Computed values

AgCu2Al (space group Pmmn), (100) surface, 12.9 Å film
functional: r2SCAN+SOC
surface energy σ: 1.32 J/m²

Mg5Se4Te (space group I-4m2), (100) surface, 8.6 Å film
functional: PET-MAD-S 1.6 (machine-learned potential)
surface energy σ: 0.50 J/m²

Ta4In (space group C2/m), (100) surface, 13.5 Å film
functional: r2SCAN+SOC
remark: doubtful: it includes the strain energy of another functional's geometry
surface energy σ: 3.44 J/m²

trigonal Al2 C2 Ta3 Zr1 (space group P3m1), (11-20) surface plane, 4.7 Å film
functional: HISS
remark: doubtful: it includes the strain energy of another functional's geometry
surface energy σ: 2.83 J/m²